Calculated properties

3C-SiC in F-43m, vanadium at the silicon position by the study of a defect (r2SCAN, against HSE06's band edges, with one trapped carrier's self-interaction removed) -> defect formation energy at mid-gap under the most favorable growth conditions 2.31 eV
ZrO2 in Pca21, iron at the zirconium position by the study of a defect (r2SCAN, against HSE06's band edges) -> defect formation energy at mid-gap under the most favorable growth conditions 0.71 eV